Calculated properties

Crystal, Case, Theory, Remark, s-orbital spin population in the atom's PAW sphere [electrons]
amorphous InGaZnO4 of low density (5.53 g/cm³), "H atom (neighbours Zn at 1.69 Å (which has 3 O), In at 2.21 Å (5 O); nearest O at 2.69 and 2.71 Å) at an O vacancy holding one H (charge 0; as H on metal; the missing O was bonded to 1 In, 1 Ga and 1 Zn; nearest metals Zn at 1.8 Å, In at 2.4 Å, Ga at 2.8 Å, In at 3.2 Å and Zn at 3.4 Å)", LAK on r²SCAN geometries, a learned potential made the glass; it may ionize in a larger cell; this form is never the stable one in HSE06, 0.008